Simulation summary

We ran GGA-PBEsol on calcium carbide in P4$_2$/mnm and found that its ΔE$_f$ is 0.1 eV per atom. In experiments on CaC2 (C11, I4/mmm), the formation enthalpy is -59.8 kJ/mol (298 K).

We ran HSE on ZnCo$_8$Nb$_3$ in P3m1 (remark: doubtful) and found that its atomic volume is 13 Å^3/atom.